crystal	space group	case	theory	remark	result
alpha-quartz SiO2	P3221	S on O's site next to interstitial H, charge +1, C1 symmetry, local vibrational mode: the 2nd highest of 2, a bend or wag of H across its bond to S, in a phonon gap	RPBE at r2SCAN's lattice	its lab check passed, but had no case like this; may lie within the host's longitudinal optical band	ω_harm 863 cm^-1
θ-Al₂O₃	#12	defect pair of fluorine at the oxygen position and hydrogen in an interstitial position (F_O–Hᵢ), charge 0, at a 3-fold site of O, C1 symmetry, local vibrational mode: the 3rd highest of 3, a bend or wag of H across its bonds to Al and Al	RPBE at r2SCAN's lattice	-	ω_harm 1172 cm^-1
4H-SiC	-	defect pair of nitrogen at the carbon position and hydrogen in an interstitial position (N_C–Hᵢ), 4H polytype, charge 0, Cs symmetry, local vibrational mode: the 2nd highest of 4	r²SCAN	-	ω_harm 1519 cm^-1; wavenumber ν̃ in the harmonic approximation for ²H on the defect's H site 1106 cm^-1; harmonic frequency ω with nitrogen-15 substituted for the defect's nitrogen-14 atom 1517 cm^-1
otherwise hydrogen-saturated 2×1 silicon (001) surface	-	band of the Si-H stretch of SiH2 bonded to Cl and Ge (2 modes per cell) at the reacting site after the step SiH2Cl2(g) → SiH2Cl* + Cl* (at neighbouring atoms of two dimers in one row (bare Ge and bare Ge)), 2.4 nm² supercell	GGA-PBEsol	the product may have lower forms	harmonic freq. (intensity-weighted avg.) 2126 cm^-1